Simulation summary

## (Al, Ta) co-doped rutile TiO2 with 1 Al and 1 Ta on Ti sites in 8 formula units, (101) epilayer commensurately strained on RuO2, most stable atomic arrangement identified, sp. gr. P1
PBEsol results
remark: not checked against measurements; for one orientation of the dopants
strain energy relative to the stress-free cell: 18.0 meV per formula unit
mean in-plane stress (positive if tensile): -5.4 GPa
strain imposed on the film's plane through the basal lattice constant (positive if tensile): -2.75 %
strain imposed on the film's plane through lattice constant c (positive if tensile): 4.90 %

## perovskite-type SrSnO3, 0% biaxial strain in the (110) film plane, Pnma symmetry
r2SCAN+rVV10 results
remark: not checked against measurements; functionals give different space groups
strain energy relative to the stress-free cell: -0.1 meV per formula unit
mean in-plane stress (positive if tensile): 0.0 GPa

## rutile TiO2 with 1 Ti replaced by Zr in a supercell of 8 formula units, epitaxial (110) film fully strained on MoO2, monoclinic Cm phase
PBEsol results
remark: not checked against measurements; for one orientation of the dopants
strain energy relative to the stress-free cell: 210.7 meV per formula unit
mean in-plane stress (positive if tensile): -13.6 GPa
strain imposed on the film's plane through the basal lattice constant (positive if tensile): 4.56 %
strain imposed on the film's plane through lattice constant c (positive if tensile): -6.96 %

## MgO (halite structure), biaxially strained (001) film, ε = -2%, space group I4/mmm
PBEsol results
remark: not checked against measurements
strain energy relative to the stress-free cell: 16.9 meV per formula unit
mean in-plane stress (positive if tensile): -7.6 GPa